DFT results

HSE06@PBE gives a sheet of WMoTe4 (Pmma) (3 layers) an E_vac − E_VBM of 4.81 eV.